Calculations on PdIn2 [I4/mcm, #140] with MACE-MPA-0 (machine-learned potential) yield an atomic volume of 21 A^3/atom.